Calculated properties

C₁₈H₁₂AuS₁₂ (#2) by r2SCAN+rVV10 => N(EF) including spin-orbit coupling 0.15 per eV per atom
Sc₃Hf₃TaN₈ (#166) by r2SCAN => N(EF) including spin-orbit coupling 0.14 per eV per atom, cohesive energy including spin-orbit coupling 6.98 eV per atom